DFT results

Calculations on an ordered Ga$_{0.4}$Al$_{0.6}$P$_{0.4}$As$_{0.6}$(100) slab (Imm2) (4.0 Å thin film) with DFT (PBE) yield an electron affinity of 3.67 eV. Calculations on a sheet of Bi$_2$GeTe$_4$ (R-3m) (2-layer) with rev-vdW-DF2 yield an electron affinity of 4.40 eV. With DFT (r2SCAN), we obtain for a sheet of MoW3Se6Te2 (remark: doubtful) an electron affinity of 3.55 eV. Calculations on a BGaNP(11-20) slab (R3m) (6.4 Å thin film) with HSE06@PBE yield an electron affinity of 3.67 eV. Calculations on a (0001) film of Ba3GaN3 (about 8 Å thick (on the ordered crystal's own axes), with In for the outermost Ga) with PW91 yield an electron affinity of 2.40 eV. With PBE+D3(BJ), we obtain for the (001) surface of LiInO2 (I41/amd) (9.5 Å film) an electron affinity of 4.17 eV. Calculations on a Cd$_3$SSe$_2$(10-10) slab (P-3m1) (3.4 Å thin film) with optB88-vdW yield an electron affinity of 4.66 eV. With HSE06@PBE, we obtain for a zircon-type yttrium arsenate(110) slab (I4$_1$/amd) (10.0 Å thin film) an electron affinity of 3.37 eV. With DFT (PBEsol), we obtain for an ordered Zr$_{0.5}$Ti$_{0.5}$O$_2$(001) slab (I4$_1$/a) (5.2 Å thin film) an electron affinity of 4.16 eV. Calculations on an ordered MgS$_{0.5}$Se$_{0.5}$(110) slab (P4/mmm) (5.3 Å thin film) with DFT (PBEsol) yield an electron affinity of 2.95 eV. With LDA+U, we obtain for a magnesium metavanadate(110) slab (C2/m) (13.0 Å thin film) an electron affinity of 5.16 eV. Calculations on a beta-sodium thiophosphate(001) slab (17.3 Å thin film) with DFT (PBE) yield an electron affinity of 3.34 eV. Calculations on the (110) facet of wakefieldite (yttrium orthovanadate) (10.0 Å thin film) with DFT (PBEsol) yield an electron affinity of 4.83 eV. With DFT (r2SCAN), we obtain for an ordered In$_{0.5}$Ga$_{0.5}$S(100) slab (Pmn2$_1$) (5.7 Å thin film) an electron affinity of 4.15 eV. Calculations on the (010) surface of TlGaAlP3 (Imm2) (6.0 Å film) with DFT (PBE) yield an electron affinity of 4.77 eV. Calculations on the (111) surface of antifluorite Mg2Sn (Fm-3m) (15.7 Å film) with DFT (PBE) yield an electron affinity of 3.19 eV. With DFT (PBE), we obtain for the (11-20) surface of In2GaAs2Sb (P3m1) (8.8 Å film) an electron affinity of 4.04 eV. With RPBE+D3, we obtain for a sheet of lead iodide (P6$_3$mc) (1 ML) an electron affinity of 3.25 eV. With revPBE, we obtain for an ordered Ge$_{0.5}$Si$_{0.5}$O$_2$(001) slab (P-42$_1$m) (5.6 Å thin film) an electron affinity of 5.01 eV. With LAK, we obtain for a sheet of HfZrS2Se2 (Cm) (1 layer) an electron affinity of 5.06 eV. With DFT (PBEsol), we obtain for a sheet of ordered GaSe$_{0.5}$S$_{0.5}$ (remark: doubtful) an electron affinity of 3.72 eV. Calculations on a wurtzite indium nitride(10-10) slab (P6$_3$mc) (6.2 Å thin film) with hybrid DFT (HSE06) yield an electron affinity of 4.39 eV. Measurements on InN (P63mc) find an electron affinity of 5.8 eV (approximate). Calculations on a sheet of SSb$_2$SeTe (P2$_1$/m) (1 ML) with hybrid DFT (HSE06) yield an electron affinity of 4.33 eV. With revPBE+D3(BJ), we obtain for an ordered In$_{0.6}$Al$_{0.4}$As$_{0.4}$Sb$_{0.6}$(11-20) slab (R3m) (6.7 Å thin film) an electron affinity of 4.26 eV.